Simulation summary

| compound | space group | case | theory | remark | result |
|---|---|---|---|---|---|
| titanium tantalum nitride TiTaN₂ | I4₁/amd | sodium hopping between interstitial positions, chemically ordered alloy | r2SCAN meta-GGA | - | QTAIM (Bader) net atomic charge of Na at the saddle point 0.76 e; magnetic moment of Na at the transition state 0 μ_B; saddle-point relaxation volume 20.7 Å³; nearest sodium-nitrogen distance at the transition state 1.95 Å; nearest sodium-titanium distance at the transition state 2.06 Å |
| C₂SiTi₃ | P6₃/mmc | vacancy-assisted sodium migration, replacing silicon, with a silicon-site vacancy as its partner | r2SCAN meta-GGA | - | QTAIM (Bader) net atomic charge of Na at the saddle point 0.67 e; magnetic moment of Na at the transition state 0.1 μ_B; saddle-point relaxation volume 10.5 Å³; nearest sodium-titanium distance at the transition state 2.78 Å; nearest sodium-silicon distance at the transition state 2.96 Å; nearest sodium-carbon distance at the transition state 3.58 Å |
| VN | P-6m2 | interstitial Na | r2SCAN meta-GGA | a structure wasn't relaxed in its final electronic state | Na Bader charge 0.77 e; μ(Na) 0.04 μ_B; relaxation volume 14.5 Å³; closest Na-V contact 1.95 Å; closest Na-N contact 2.11 Å |
| interstitial Na in amorphous HfO₂ | - | charge state q = +1, arithmetic mean over cells | r2SCAN meta-GGA | a learned potential made the glass | Bader atomic charge of Na at the TS of the hop 0.85 e; total magnetisation at the diffusion saddle point 0.0 μ_B; nearest-neighbor distance of Na at the transition state of migration 2.06 Å; elastic strain energy of the glass network at the migration transition state 2.12 eV |
| vanadium nitride V₂N | P3̄1m | sodium interstitial (Naᵢ) | r2SCAN meta-GGA | - | Na Bader charge 0.70 e; μ(Na) 0 μ_B; relaxation volume 10.3 Å³; closest Na-V contact 2.20 Å; closest Na-N contact 2.27 Å |